hydroxylated monoclinic HfO2(-111) with terminal and bridging OH densities of 2.3 and 2.3 nm⁻² respectively, band of the symmetric C-H stretch of CH3 bonded to Si (3 modes per cell) at the reacting site after the step O-H* + SiMe3Cl → O-SiMe3* + HCl, 1.3 nm² cell by DFT (PBEsol) (remark: not checked against measurements; the product may have lower forms; rough, from few k-points) → infrared band strength per cell, summed over the two in-plane axes 6.2 km/mol
the reaction Rh(CH3C(CH2)CH3)(CO)2* → Rh(CO)2* + CH3C(CH2)CH3* on Al/Rh-terminated RhAl(110) by harmonic transition-state theory on optB88-vdW//rev-vdW-DF2 (remark: the same calculation in rev-vdW-DF2 missed its lab check on barriers) → log10 k_fwd (s⁻¹) at 200 °C 8.3, log10 k_fwd (s⁻¹) at 300 °C 9.3, log10 k_fwd (s⁻¹) at 400 °C 10.1, log10(k_rev/s⁻¹) at 300 °C, per site at unit coverages 11.0
magnesium–antimony neutral-atom pair in isolation, lowest electronic state found, head-on collision, by centre-of-mass energy by scalar-relativistic PBE0 (remark: not checked against measurements; the basis may hold a barely bound electron too tightly) → distance of closest approach r0 at E = 3000 eV 0.3547 angstrom
NaTl-type lithium aluminide by DFT (PBEsol) (remark: not checked against measurements) → total Fermi surface area, summed over both spins 9.92 Å⁻², average Fermi velocity 5.94 ×10⁵ m/s, N(EF) 0.215 states/(eV atom)
interstitial Te inside the layer in free-standing monolayer GaTe by hybrid DFT (HSE06) (remark: the same atoms are lower as another defect; not checked against measurements) → uncharged defect formation energy with solid tellurium as the reservoir 1.32 eV, formation energy of the neutral defect under Ga-rich conditions 2.25 eV, formation energy of the neutral defect under Te-rich conditions 1.32 eV
B20 ruthenium monosilicide, Cl_Si center by DD-RSH-CAM (remark: this charge state isn't settled) → Cl–Ru nearest-neighbour bond length for charge -1 2.25 angstrom, distance of the Cl atom from the lattice site, charge -1 0.26 angstrom
amorphous In-Ga-Zn-O (In:Ga:Zn = 1:1:2), O atom (bonded to 2 In and 2 Zn; 3.09 Å from the defect) at an O vacancy (charge 0; the missing O was bonded to 1 In and 3 Zn; nearest metals In at 1.6 Å, Zn at 1.8 Å, Zn at 2.3 Å, Zn at 2.4 Å and Ga at 3.6 Å) by DFT (r2SCAN) (remark: not checked against measurements; a learned potential made the glass; with the core hole its sign may differ) → initial-state chemical shift of the O 1s binding energy from its mean in the defect-free film -0.15 eV, O 1s binding energy shift in the initial-state approximation, relative to the same atom without the defect 0.01 eV
isolated Cu atom on Ru(0001) precovered with 1 ML of fcc-site H by rev-vdW-DF2 (remark: the same calculation in r2SCAN+rVV10 missed its lab check on metal adatoms) → adsorption energy referenced to the isolated gas-phase atom (negative if bound) -2.422 eV
argon–strontium neutral-atom pair in isolation, lowest electronic state found, relative to the separate atoms by scalar-relativistic PBE0 (remark: not checked against measurements) → interaction energy ΔE_int at 2 Å 4.709 eV, interaction energy ΔE_int at 2.2 Å 2.412 eV, interaction energy ΔE_int at 2.4 Å 1.286 eV, interaction energy ΔE_int at 2.6 Å 0.737 eV, interaction energy ΔE_int at 2.8 Å 0.458 eV, interaction energy ΔE_int at 3 Å 0.303 eV
loss of one H atom from adsorbed SiHBr2 to the surface, forming SiBr2* and H*, on Si-terminated WSi2(112) in the tetragonal phase by r2SCAN+rVV10//rev-vdW-DF2 (remark: not checked against measurements) → energy of reaction with all species adsorbed separately -0.46 eV
Pd2Si [P-62m], randomly placed Pd atoms on Si sites, 12.2 per 100 lattice sites, or 37% of the Si sites, atoms at rest, averaged over directions by LDA + Kubo-Greenwood on PBEsol geometries (remark: not checked against measurements; part may come from the host's own distortion; the lattice partly rebuilt itself on relaxing; a cell changed shape, which a film might not allow) → residual (zero-temperature) resistivity 80.5 μΩ cm, ρ_res/c (c = defect concentration) 6.6 μΩ cm per % of sites
Si-N bond-breaking reaction in wet etching of silicon nitride (modeled as a SiF3-N(SiH3)2 cluster) by aqueous HF2⁻ with NH4⁺, 3 further explicit waters, etchant at 1 mol/L, its parts already together, an alternative to the lowest path found, associative path by LC-ωPBE-D3(BJ)/SMD//B3LYP-D4 (remark: this method missed its lab check; rough, as a constrained structure stands in for a saddle; ωB97M-V's Si-N barriers are far below those from measured etch rates) → Δ‡G at 25 °C (greatest increase from the reactants or any preceding local minimum) 36.3 kJ/mol
phosphorus–bismuth neutral-atom pair in isolation, lowest electronic state found, positive if the Bi end is positive by scalar-relativistic r2SCAN → μ at 0.3 Å separation 1.08 D, μ at 0.35 Å separation 2.10 D, μ at 0.4 Å separation 2.77 D, μ at 0.45 Å separation 0.73 D, μ at 0.5 Å separation 1.56 D, μ at 0.6 Å separation -1.03 D
wurtzite GaN [P63mc], Ni on Ga's site, with the pure elements as reservoirs by rev-vdW-DF2 with HSE06 band edges (remark: not checked against measurements) → formation energy (EF = Eg/2) 3.16 eV, ground-state defect charge for EF − EV = Eg/2 0.00 e
amorphous-phase Al3O3N, reaction Al-O + H2O → Al-OH + H-O of one molecule with one Al-O bond, at one 1.85 Å bond picked for a low transition state, with the attacked Al bonded to 4 O and 1 N, and the leaving O to 3 Al at angles of 132° and 139° to the bond, with the molecule beside it, before it reacts by r2SCAN+rVV10 (remark: a learned potential made the glass; other bonds change too) → Al–O distance (attacked atom to leaving atom) 1.91 angstrom, d(Al–O) between the attacked atom and the O from the molecule 2.68 angstrom, distance of the transferred hydrogen atom from the molecule's oxygen atom 0.99 angstrom, O···H distance (leaving atom to transferred atom) 2.23 angstrom
gas-phase reaction Rh(EtCp)(cod) → Rh(CH3)(cod) + cyclo[C(CH2)CHCHCHCH], cod: 1,5-cyclooctadiene by ωB97M-V//PBE0-D3(BJ) (remark: this method missed its lab check on main-group barriers; the saddle lies below the separated products; a bond opens before this saddle, over an unknown barrier) → ΔH‡(298 K), single step 282.9 kJ/mol
intermediate of the gas-phase ligand exchange Pt(MeCp)(CH3)3 + AlH(CH3)2 → PtH(MeCp)(CH3)2 + Al(CH3)3, singlet, with both the old and the new bonds by ωB97X-D3(BJ) → d(Pt–C) for the bond broken by the reaction 2.19 angstrom, Mayer bond order (MBO) of the Pt–C bond cleaved during the reaction 0.56, d(Al–H) for the bond broken by the reaction 1.75 angstrom, Mayer bond order (MBO) of the Al–H bond cleaved during the reaction 0.41, separation of the platinum and hydrogen atoms between which the reaction forms a bond 1.71 angstrom, Pt-H MBO (bond formed on reaction) 0.47
gas-phase dissociation GeMeCl⁺ → GeCl⁺ + CH3 by ωB97M-V//ωB97X-D3(BJ) (remark: not checked against measurements) → D(0 K) 1.24 eV
aqueous conversion of [Cu(C6H5O7)(H2O)3]⁻ (octahedral, doublet, ligand bound by 1 alcohol OH and 2 carboxyl O, protonated at coordinated alcohol O) to [Cu(C6H5O7)(H2O)4]⁻ (octahedral, doublet, ligand bound by 1 alcohol OH and 1 carboxyl O, protonated at coordinated alcohol O), balanced by liquid water; ligand, in any protonation state: citrate by ωB97M-V/SMD//B3LYP-D4 with no outer waters (remark: not checked against measurements) → ΔG⦵ at 25 °C 21.6 kJ/mol
gaseous W(C6H6), name: (benzene)tungsten by r2SCAN-D4//ωB97X-D3(BJ) (remark: the singlet is spin-contaminated, so the true gap may differ much; a ground state's spin is unsure) → Eel(S = 0) − Eel(S = 1) 0.09 eV
reaction cyclo[CH2CH2CHCHCH]* → CpH* + H* on Si-terminated PtSi(011) (axes b < a < c) by harmonic transition-state theory on rev-vdW-DF2 (remark: this method missed its lab check on barriers) → log10 k_fwd (s⁻¹) at 200 °C 4.8, log10 k_fwd (s⁻¹) at 300 °C 6.4, log10 k_fwd (s⁻¹) at 400 °C 7.6, log10(k_rev/s⁻¹) at 300 °C, per site at unit coverages 2.2
Ca3Pd2 [R-3], r2SCAN structure by r2SCAN + spin-orbit coupling → ρ₀λ product along a (constant mean free path approximation) 35.1 ×10⁻¹⁶ Ω m², ρλ along the c axis at constant λ 26.1 ×10⁻¹⁶ Ω m², ρλ (constant λ, from direction-averaged σ) 31.5 ×10⁻¹⁶ Ω m²
amorphous In-Ga-Zn oxide (In:Ga:Zn = 3:1:1), In atom (bonded to 5 O; to 6 O without the defect; 2.33 Å from the defect) at an O vacancy (charge +2; the missing O was bonded to 3 In; nearest metals In at 2.1 Å, In at 2.2 Å, In at 2.3 Å, In at 3.2 Å and In at 3.3 Å) by DFT (r2SCAN) (remark: such values missed their lab check, which had only other elements; a learned potential made the glass) → ¹¹⁵In C_Q -243 MHz, electric-field-gradient (EFG) asymmetry η 0.33
amorphous SiO2 with a surface OH density of 4.1 nm⁻², band of the torsion of CH3 bonded to C (mixed with the skeletal bend at Hf bonded to three N and O; 2 modes per cell) at the reacting site after the step O-H* + Hf(NEtMe)4 → O-Hf(NEtMe)3* + HNEtMe, 1.5 nm² cell by r2SCAN+rVV10 (remark: one small patch, and a learned potential made the glass; the product may have lower forms; less sure, as it couples to atoms that were held) → share of the assigned vibration in the band 29 %
the gas-phase reaction Sb(NEt2)3 + H2O → Sb(NEt2)2(OH) + HNEt2 by transition-state theory on PBE0-D3(BJ) (remark: not checked against measurements; the barrier from the reactants' complex may be much higher) → log10 of the pseudo-first-order rate constant in s⁻¹ at 100 Pa of co-reactant and 200 °C -0.1, log10 of the pseudo-first-order rate constant in s⁻¹ at 100 Pa of co-reactant and 300 °C 0.3, log10 of the pseudo-first-order rate constant in s⁻¹ at 100 Pa of co-reactant and 400 °C 0.6
bare W(110), reaction Mo(NMe2)4 → C8H23MoN4* + H* (by C-H scission; Mo(NMe2)4 = tetrakis(dimethylamido)molybdenum) at a full inhibitor layer of acetic acid (bound by AcOH → C2H3O2* + ½ H2; 7.4 per nm²), less one molecule per cell,, 1.48 nm² cell, gas at 10 Pa by transition-state theory on optB88-vdW//r2SCAN+rVV10 (remark: not checked against measurements; an unconfirmed saddle; the inhibitors move aside, over an unknown barrier; with estimated vibrations) → Arrhenius activation energy of the reaction from the adsorbed state at 250 °C 2.13 eV, log10(k/s⁻¹) from the adsorbed state at 250 °C -11.9, log10 of the reactive sticking probability at 250 °C -25.8
hydroxylated α-Al2O3(0001) slab carrying 15.3 bridging OH groups per square nanometer of surface, surface O atom (bonded to 2 Al, and to Hf of the adsorbate; accepting an H bond from O; level with the adsorbate-free surface's top heavy atom) beside the adsorbed product of the step O-H* + Hf(NEt2)4 → O-Hf(NEt2)3* + HNEt2, coverage 0.73 per nm² by r2SCAN ΔSCF on r2SCAN+rVV10 geometries (remark: its lab check passed, but had no case like this; the product may have lower forms) → oxygen 1s ionisation energy referred to the adsorbate-free surface's vacuum level after calibration against a single measured line 533.50 eV, oxygen 1s core-electron binding energy shift (ΔCEBE) from the same level in the substrate -0.74 eV, initial-state O 1s chemical shift referenced to the substrate signal -0.53 eV, final-state contribution to the O 1s core-level shift relative to the substrate peak -0.21 eV
Ga2O3 with an amorphous structure, Ga atom (bonded to 4 O at 1.83 to 1.90 Å) (the higher in coupling of 2 such), defect-free, quenched sample 1 by LAK on r2SCAN geometries (remark: such values missed their lab check; a learned potential made the glass) → ⁷¹Ga quadrupole coupling C_Q (eQV_zz/h) -20.2 MHz
a-Si3N4 surface bearing 4.3 NH2 groups and 4.3 NH groups per nm², RuO4 adsorbed on a full inhibitor layer of butylamine (bound by BuNH2 → C4H11N*; 1.7 per nm²), 1.16 nm² cell by r2SCAN+rVV10 (remark: not checked against measurements; one patch of a glass that a learned potential made; the adsorbed precursor is ionized, so this holds only at about one per cell; the slab has a lower form) → adsorption energy for molecular (undissociated) adsorption, negative if favourable -1.27 eV
pristine Cu(111), reaction [C6H3N3]H* + RuO4 → [C6H3N3]ORuO2(OH)* at a full inhibitor layer of benzotriazole (bound by benzotriazole → C6H4N3* + ½ H2; 4.7 per nm²), 1.48 nm² cell, gas at 10 Pa by transition-state theory on r2SCAN+rVV10 (remark: not checked against measurements; from a constrained structure, not a true saddle; the adsorbed precursor is ionized, so this holds only at about one per cell; with estimated vibrations) → Arrhenius activation energy of the reaction from the adsorbed state at 250 °C 0.76 eV, log10 of the first-order pre-exponential factor for reaction of the adsorbed species in s⁻¹ at 250 °C 12.3, log10(k/s⁻¹) from the adsorbed state at 250 °C 5.0
amorphous In-Ga-Zn oxide (In:Ga:Zn = 3:1:2), In atom (bonded to 5 O at 2.06 to 2.24 Å), defect-free, quenched sample 3 by HSE06 on r2SCAN geometries (remark: such values missed their lab check, which had only other elements; a learned potential made the glass) → ¹¹⁵In C_Q 282 MHz
gas-phase reaction Sc(acac)3 → Sc(acac)2 + acac, acac: acetylacetonate by ωB97M-V//PBE0-D3(BJ) (remark: not checked against measurements) → reaction enthalpy at 298 K 492.9 kJ/mol